| Compound | Symmetry | Case | Method | Remark | Result |
|---|---|---|---|---|---|
| Mn segregant at the O-terminated Rh(111)/SiO$_{2}$(0001) coincidence interface (SiO$_{2}$ as α-quartz) | - | solute coverage 1 atom per 0.81 nm², 13:4 coincidence cell, 13.9° rotation, SiO$_{2}$ strained -1.5% and -1.5% | GGA-PBEsol | not checked against measurements; an idealized interface, with no sites tried inside the SiO2 | E$_{seg}$ at the most favorable segregation site, relative to a substitutional site in bulk Rh (negative if bound) -0.82 eV |
| gas-phase dissociative electron attachment e⁻ + TaCl4(OPh) → TaCl4 + OPh⁻ | - | - | B2GP-PLYP-D3(BJ)//ωB97X-D3(BJ) | not checked against measurements | thermochemical reaction threshold ΔE(0 K) 1.28 eV |
| rhombohedral aluminum trifluoride | - | Sn replacing Al | HSE06 | this method missed its lab check on levels | zero-phonon line (ZPL) for hole capture at q = 0 6.51 eV; Franck-Condon shift d$_{FC}$ for capture of a hole by a center of charge 0 2.17 eV; avg. phonon energy (h⁺ capture at q = 0) 73 meV; lower-bound Huang-Rhys factor for capture of a hole by the defect with charge 0 29.9; classical activation barrier to radiationless hole capture at a centre of charge 0 2.18 eV; free-to-bound emission peak (radiative hole capture, initial q = 0) 4.34 eV |
| orthorhombic nickel monosilicide | Pnma, No. 62 | freestanding 0.84-nm-thick (001)-oriented thin film, 12 atomic layers thick, terminated on each side by Si 0.59 Å above the next Ni plane before relaxation, ordered top-side F adsorption at 5.9×10¹⁴ atoms/cm², [010] transport at 300 K | PBEsol on rescaled r²SCAN geometries | not checked against measurements | ballistic conductance per unit width at E − E$_{F}$ = -0.2 eV 6.34 G₀/nm; ballistic conductance per unit width at E − E$_{F}$ = -0.1 eV 6.30 G₀/nm; ballistic conductance per unit width at E − E$_{F}$ = +0.1 eV 6.09 G₀/nm; ballistic conductance per unit width at E − E$_{F}$ = +0.2 eV 6.47 G₀/nm |
| SiO$_{2}$-covered Si(110) capped with HfO$_{2}$ | - | Si dangling bond (backed by three Si, a centre of the Pb family) near the interface, 0.9 Å into the Si from interface 1, the upper (110) face of Si against SiO2, total charge 0, reaction: Si• + H2 → Si-H + H | LC-ωPBE | one path at one site in one model; the released atom ends up bonded, not free; the same calculation in HSE06 missed its lab check | ΔE$_{IS}$ vs. DB⁰ + H$_{2}$(g) 0.45 eV; relative energy of the transition state (zero: separated neutral dangling bond and H$_{2}$ gas molecule) 1.74 eV; relative energy of the final state (zero: separated neutral dangling bond and H$_{2}$ gas molecule) 0.88 eV; reaction energy for infinitely separated reactants and products 1.40 eV |
| InGaZnO4 | P2/m | Hf on In's site next to a vacancy of In, Ga and Zn ordered in rows, charge -1, spin 1/2, on the In site with 6 O at a mean 2.19 Å and the In site with 6 O at a mean 2.19 Å, about C1 symmetry, nucleus: In with 6 O at 2.09 to 2.27 Å, 2.23 Å from the atom with the most spin | HSE06 | the isotropic part lacks core polarization | smallest-magnitude principal component of the indium-115 hyperfine interaction -72.5 MHz; intermediate-magnitude principal value of the ¹¹⁵In hyperfine tensor -73.5 MHz; largest-magnitude principal component of the indium-115 hyperfine interaction -79.4 MHz |
| α-cristobalite SiO$_{2}$(101) surface with a single-silanol density of 4.9 nm⁻² | - | reaction O-WCl4* + AlHMe2 → O-WHCl3* + AlMe2Cl (ligand swap with a co-reactant; following O-H* + WCl5 → O-WCl4* + HCl; the grafted W is bonded to one O and one OH of the surface), surface supercell of 1.63 nm² | RPBE//r²SCAN+rVV10 | not checked against measurements | adsorption energy before reaction (negative if bound) -1.30 eV; E(separated products) − E(separated reactants) -1.20 eV; reaction energy ΔE, separated reactants → separated products, at the most favorable site found -0.86 eV; E(adsorbed products) − E(separated reactants), before desorption -1.23 eV; desorption energy of the gas-phase product 0.03 eV |
| β-silicon nitride | P6$_{3}$/m, No. 176 | Pt replacing Si, q = +1, S = 1/2, approximate Cs symmetry | HSE06 | - | summed spin population Σρ(N) 0.57 electrons; summed spin population Σρ(Pt) 0.39 electrons; summed spin population Σρ(Si) 0.04 electrons |
| [AlF$_{2}$(H$_{2}$O)$_{4}$]+ in aqueous media | - | singlet state, octahedral geometry | B3LYP-D4/C-PCM with no outer waters | - | Al–F bond distance 1.733 Å; shortest Al–OH2 bond length 1.964 Å; maximum Al–O distance to coordinated water 1.969 Å |
| gas-phase dissociative electron attachment e⁻ + IrCp(NH3) → IrCp⁻ + NH3 | - | - | r²SCAN-D4//ωB97X-D3(BJ) | not checked against measurements | thermochemical reaction threshold ΔE(0 K) 0.40 eV |
| the reaction Al(CH3)3* + TiI4* → Al(CH3)3I* + TiI3* on Al-terminated γ-TiAl(110) | - | - | harmonic transition-state theory on r²SCAN+rVV10//rev-vdW-DF2 | the same calculation in rev-vdW-DF2 missed its lab check on barriers; the energy of spin polarization is rev-vdW-DF2's; the saddle is only one stage's, and another may be higher; DFT didn't follow the whole path; the slab's lower magnetic state isn't used | log10 of the reverse rate constant in s⁻¹ at 300 °C, per site at unit coverages 2.9 |
| 4H-SiC | P63mc | Al on Si's site, 4H polytype, charge 0, spin 1/2, on the hexagonal site of Si, about C1 symmetry, nucleus: C with 3 Si at 1.85 to 1.86 Å and 1 Al at 2.01 Å, with the most spin | r²SCAN on HSE06 geometries | the cell is far too small for this state; sensitive to the k-mesh; rough, as it's sensitive to the k-mesh; in a test radical the isotropic part was over 25% off the all-electron value | isotropic HFCC for ¹³C 10.6 MHz; b(¹³C) (where A∥ = a + 2b) 8.66 MHz |
| the gas-phase dissociative ionization e⁻ + SeH(SiMe3) → SeH⁺ + SiMe3 + 2 e⁻ | - | - | CCSD(T)//ωB97X-D3(BJ) | not checked against measurements | thermochemical reaction threshold ΔE(0 K) 13.26 eV |
| chlorine-passivated germanium (111) surface | - | reaction GeH4(g) + Cl* → H* + GeH3Cl(g) (exchange with a surface group; the two bonds swap partners) at a surface Ge atom, surface supercell of 1.25 nm² | HSE06-D3(BJ)//r²SCAN+rVV10 with a CCSD(T) cluster correction | not checked against measurements | activation energy with respect to the adsorbed reactant 2.10 eV; saddle-point energy relative to the separated reactants 1.92 eV; reverse activation energy from the adsorbed products 2.23 eV; overall reaction barrier, maximum energy rise from any state to a subsequent state, including product desorption 2.10 eV |
| C out-diffusion at the stepped Mo(321) surface | - | C_sub → C_ads at 1.8 atoms nm⁻², minimum-energy sites, subsurface site taken within the first 2.15 Å | r²SCAN+rVV10 on rescaled rev-vdW-DF2 geometries | - | overall activation barrier E$_{a}$ (not ZPE-corrected) 1.06 eV |
| lanthanum and fluorine co-doped monoclinic Hf$_{0.5}$Zr$_{0.5}$O$_{2}$ (P21/c) with cation-site and anion-site dopant fractions of 12.5% and 6.25% respectively | - | unstressed, disorder represented by a single Hf$_{14}$Zr$_{14}$La$_{4}$O$_{60}$F$_{4}$ quasirandom cell | r²SCAN | not checked against measurements | shortest pseudocubic lattice parameter 5.242 Å; intermediate edge length of the pseudocubic cell 5.245 Å; longest pseudocubic lattice constant 5.404 Å |
| tetragonal (P42/nmc) HfO2 with Cr on 6.25% of the cation sites and compensating vacancies on 1.56% of the O sites | - | stress-free, one quasi-random Hf30Cr2O63 cell | LDA | not checked against measurements; the tetragonal cell is distorted, and is tetragonal only on average | ε$_{∞}$ (mean) 5.20 |
| atomic N adsorbed on hydroxylated anatase TiO2(001), with 4.7 terminal OH per nm² | - | coverage 0.78 per nm² | RPBE-D3//r²SCAN+rVV10 | not checked against measurements; the real surface's reconstruction is left out; at best metastable, as a reacted form is lower in r2SCAN+rVV10; a bond of the surface opens | adsorption energy, defined as E(adsorbate/surface) − E(surface) − E(free adsorbate) -1.59 eV; adsorption energy using one-half the total energy of free N$_{2}$ as the zero 3.46 eV |
| CH2CHCCH adsorbed on Co/Si-terminated CoSi2(110) | - | - | r²SCAN+rVV10//rev-vdW-DF2 | the same calculation in rev-vdW-DF2 missed its lab check | energy of adsorption (negative = exothermic) -3.09 eV; formation energy w.r.t. CH$_{4}$(g) + H$_{2}$(g) 4.54 eV |
| MoSi2 | I4/mmm | C11b structure, in biaxial tension in (110), equal strains in the plane, free along its normal | r²SCAN | past the first instability in r2SCAN | true stress averaged over the two in-plane directions at ε$_{biax}$ = 10% 31.8 GPa; true stress averaged over the two in-plane directions at ε$_{biax}$ = 12% 33.7 GPa; true stress averaged over the two in-plane directions at ε$_{biax}$ = 14% 34.6 GPa; true stress averaged over the two in-plane directions at ε$_{biax}$ = 16% 34.3 GPa; true stress averaged over the two in-plane directions at ε$_{biax}$ = 18% 32.6 GPa |
| monoclinic hafnium dioxide | P2$_{1}$/c, No. 14 | Pd interstitial, best-case growth conditions for incorporation, μ_Pd = 0 eV with the elemental standard state as zero | r²SCAN with HSE06 band edges | a lower state may be missing; not checked against measurements | formation energy in the +2 charge state with the Fermi level at the valence band maximum -1.69 eV; formation energy in the +1 charge state with the Fermi level at the valence band maximum 1.26 eV; formation energy in the 0 charge state with the Fermi level at the valence band maximum 4.32 eV; formation energy in the -1 charge state with the Fermi level at the valence band maximum 9.39 eV; formation energy in the -2 charge state with the Fermi level at the valence band maximum 14.01 eV; defect formation enthalpy with the Fermi energy at midgap 3.99 eV |
| alpha-aluminium oxide | R$\bar{3}$c, No. 167 | C–H complex ($\mathrm{C_{Al}}$–$\mathrm{H_{i}}$), charge -1, spin 1/2, about C1 symmetry, nucleus: O with 1 C at 1.40 Å and 3 Al at 1.83 to 2.20 Å, 1.4 Å from the atom with the most spin | HSE06 | this charge is never the stable one | isotropic hyperfine parameter a for ¹⁷O -22.2 MHz; anisotropic ¹⁷O hyperfine coupling constant b (A∥ = a + 2b) -15.3 MHz; oxygen-17 quadrupole coupling constant (QCC) -7.90 MHz; asymmetry parameter η 0.34; spin-up minus spin-down electron count in the atom's Voronoi cell 0.079 electrons; net s-electron spin within the atom's projector augmented-wave sphere 0.002 electrons |
| diamond cubic silicon | Fd$\bar{3}$m, No. 227 | Au–C complex ($\mathrm{Au_{Si}}$–$\mathrm{C_{i}}$), charge 0, spin 3/2, about Cs symmetry, nucleus: C with 3 Si at 1.81 to 1.83 Å, part of the defect and with the most spin | r²SCAN on HSE06 geometries | a state with opposed spins is lower; the ground state is unsure; in a test radical the isotropic part was over 25% off the all-electron value | isotropic HFCC for ¹³C 34.8 MHz; b(¹³C) (where A∥ = a + 2b) 16.6 MHz |
| Ru (0001), bare | - | reaction HfCl4 → HfCl3* + Cl* at a full inhibitor layer of butylphosphonic acid (bound by BuPO3H2 → PC4H10O3* + ½ H2; 5.7 per nm²), less one molecule per cell,, supercell area of 1.57 nm² | optB88-vdW//r²SCAN+rVV10 | not checked against measurements; the inhibitors move aside, over an unknown barrier; the reference layer relaxed to a lower form; the top may be a constrained point on the way into the layer | E$_{TS}$ − E(separated reactants) 1.59 eV; ΔE$_{TS}$ = E$_{TS}$(with inhibitor) − E$_{TS}$(without inhibitor), best site on each surface 3.84 eV |
| gaseous RuF(CO)2 | - | name: dicarbonylfluororuthenium | ωB97M-V//ωB97X-D3(BJ) | not checked against measurements; a ground state's spin is unsure | IE_ad 8.96 eV |
| gas-phase dissociative attachment (e + AsCl$_{2}$(SH) → SH + AsCl$_{2}$⁻) | - | - | B2GP-PLYP-D3(BJ)//ωB97X-D3(BJ) | not checked against measurements; a ground state's spin is unsure | thermochemical reaction threshold ΔE(0 K) 0.75 eV |
| amorphous oxide with a metal composition of In:Ga:Zn = 1:1:2 | - | Zn atom (bonded to 4 O at 1.90 to 2.24 Å), pristine, quenched model 1 | LAK on r²SCAN geometries | such values missed their lab check; a learned potential made the glass | C_Q (e²qQ/h) of ⁶⁷Zn 32.5 MHz |
| cubic niobium metal | Im$\bar{3}$m, No. 229 | under (001)[100] shear, all other stress components relaxed | RPBE | the same calculation in r2SCAN missed its lab check; the crystal gives way abruptly | theoretical shear strength at the first true-stress peak 12.7 GPa |
| a 3-atom Mo cluster on W(110) | - | lowest flat-lying form | r²SCAN+rVV10 | - | minimum Mo-Mo interatomic distance in the cluster 2.60 Å; shortest distance to a surface W atom 2.47 Å; Q$_{Bader}$ of the cluster -0.24 e; net Hirshfeld spin moment of the cluster 0.0 μ_B; E$_{adh}$, frozen free-cluster reference (positive = bound) 12.96 eV |
| elementary step Ti(NH$_{3}$)* → Ti(NH$_{2}$)* + H* at the N/Ti-terminated (100) surface of TiN | - | - | harmonic transition-state theory on r²SCAN+rVV10//rev-vdW-DF2 | the same calculation in rev-vdW-DF2 missed its lab check on barriers; the barrier may be too low, as DFT didn't follow the whole path | log10(k$_{1}$/s⁻¹), forward step, T = 200 °C 11.3; log10(k$_{1}$/s⁻¹), forward step, T = 300 °C 11.6; log10(k$_{1}$/s⁻¹), forward step, T = 400 °C 11.8; log10 of the reverse rate constant in s⁻¹ at 300 °C, per site at unit coverages 3.8 |
| amorphous Si$_{3}$N$_{4}$ with 4.3 NH$_{2}$ and 4.3 NH per 100 Å² versus amorphous SiO$_{2}$ with 4.1 OH per 100 Å² | - | initial uptake of HfCl4 after the inhibitor bis(dimethylamino)dimethylsilane (100 Pa; a layer with a one-molecule gap in each cell wherever it stays), precursor supplied at 10 Pa | transition-state theory on rev-vdW-DF2//r²SCAN+rVV10 (no better than guessing on published processes) | this method missed its lab check on sticking probabilities; first steps on ideal surfaces, not a film's selectivity; one patch of a glass that a learned potential made; the slab has a lower form; this approach missed its lab check on selectivity; uptake on Si3N4 may be too high; uptake on SiO2 may be too high | log10 of the uptake rate ratio of Si$_{3}$N$_{4}$ to SiO$_{2}$ at 150 °C 2.3; log10 of the uptake rate ratio of Si$_{3}$N$_{4}$ to SiO$_{2}$ at 250 °C 2.8 |
| phosphosilicate glass (PSG) with P:Si = 1:8 (Si$_{32}$P$_{4}$O$_{74}$ model) | - | reaction P-O + HCl → P-Cl + H-O of one molecule with one P-O bond, at one 1.58 Å bond picked for a low transition state, with the attacked P bonded to 4 O, and the leaving O to 1 P and 1 Si at an angle of 137° to the bond, in the product | r²SCAN+rVV10 | the glass is a bond-switching model | Bader charge on the attacked P atom 3.58 e; partial charge (Bader) on the leaving O -1.47 e; net atomic charge of the molecule's Cl from Bader analysis -0.62 e; atoms-in-molecules (AIM) net charge of the transferred hydrogen 0.66 e |